VCu3Ru5 (Imm2) by DFT (r2SCAN) -> mean atomic volume 13 Å^3/atom
BeZnTe2 (11-20) surface (P3m1), 6.2 Å film by HLE17 -> electron affinity χ 4.2 eV
ZrTaCo4 (F-43m) by r2SCAN+rVV10 -> mean density of states in a window of roughly ±0.4 eV centred on EF 1.043 states/eV per atom, degree of spin polarisation around EF 3.95 %, max. atomic spin moment ms 1.420 μ_B
SnGe3S2TeSe (Cm) by PET-OMat-S (machine-learned potential) -> Voigt–Reuss–Hill shear modulus 17.45 GPa, Young's modulus (Voigt–Reuss–Hill average) 44.32 GPa, maximum phonon frequency at Γ (simulation cell) 254.2 cm^-1, excess enthalpy over a mechanical mixture of R3m SnGe3S2Se2 and R3m SnGe3S2Te2 2.953 meV per atom, ν_VRH 0.270, isotropic aggregate VP 3.309 km/s
Zr8C3N4 (C2/m), neutral vacancy on the Zr sublattice (next to 3 C and 3 N), 30-atom cell, from the pure elements by r2SCAN-L (remark: doubtful: it includes the strain energy of another functional's geometry) -> E_f 6.0 eV
Sr4Au5Ge3 (Cm), Zn replacing Au (site 4 of 5), 1 in 15 by DFT (PBEsol) -> energy of substitution 0.5 eV
Y3ScAg2 (101) surface (P4/mmm), 10.2 Å film by DFT (r2SCAN) -> surface energy 1.2 J/m²
Ru6Al5P (C2/m), Ga replacing Al (site 2 of 3), 1 in 10 by DFT (r2SCAN) -> a-axis lattice constant 7.267 Å, b lattice parameter 12.56 Å, unit-cell parameter c 4.184 Å, mean distance between the dopant and its 14 nearest neighbours 2.751 Å, relative change in volume per atom 0.144 %
MgLu2Ge2 (100) surface (P4/mbm), 10.6 Å film by DFT (r2SCAN) -> surface energy 1.5 J/m²
IrPt2Ni9 (P4/mmm), Au replacing Ir, 1 in 4 by DFT (PBEsol) -> a-axis lattice constant 3.597 Å, unit-cell parameter c 10.78 Å, mean distance between the dopant and its 12 nearest neighbours 2.571 Å, relative change in volume per atom 0.543 %
NbIr8 (110) surface (I4/mmm), 17.4 Å film by DFT (r2SCAN) -> surface energy 3.0 J/m²
IrCuAl2 (Cmme) by DFT (PBEsol) -> mean density of states in a window of roughly ±0.4 eV centred on EF 0.095 states/eV per atom
Ni2Pt2AlSi7 (Fmm2) by PBEsol+DMFT -> maximum long-time d-shell magnetic moment in the paramagnetic phase 0.000 μ_B, max. d-shell μ_inst 0.975 μ_B, mass enhancement m*/m 1.028
Co2Te2ClBr (Pmm2), isolated sheet, 2 layers by r2SCAN+rVV10 -> magnetic moment 0.0 μB/atom
B3N2As (100) surface (I-4m2), 4.2 Å film by DFT (PBEsol) -> computed bandgap 0.0 eV
antimony trisulfide, neutral Sb-on-S antisite defect (2-fold site) in a sheet, 30-atom cell by DFT (r2SCAN) -> total spin moment per cell 1 μ_B, max. atomic spin moment ms 0.301 μ_B
cubic boron phosphide (110) surface, 14.4 Å film by DFT (LDA) -> ionization energy 5.7 eV
Cs2VF4 (100) surface (I4/mmm), 4.2 Å film by HSE03 (remark: not the ground state) -> electron affinity χ 0.8 eV
Pt3Pd2Ga (C2/m) by DFT (r2SCAN) -> ΔHf -0.3 eV/atom
KBiO2 (C2/c), Sn replacing Bi, 1 in 8 by DFT (PBEsol) -> total spin moment per cell 1 μ_B, max. atomic spin moment ms 0.127 μ_B
Fe3Co3PdNi9 (Pm), Au replacing Co (next to 1 Co, 2 Fe, 7 Ni and 2 Pd), 1 in 6 by DFT (PBEsol) -> energy of substitution 0.3 eV
Mg7TiH16 (Fm-3m), neutral vacancy on the Mg sublattice (site 2 of 2), 24-atom cell, from the pure elements by LAK (remark: doubtful: it includes the strain energy of another functional's geometry) -> E_f 1.9 eV
HfZrTi2S8, Sc replacing Ti in a sheet, 1 in 6 by optB88-vdW -> computed largest energy gap near the Fermi level 0.618 eV, computed energy of the lowest unoccupied state relative to the highest occupied state 0.000 eV
Ba2Rh5Ge4 (Fmmm), neutral vacancy on the Rh sublattice (site 1 of 3), 33-atom cell, from the pure elements by DFT (PBEsol) -> E_f 1.8 eV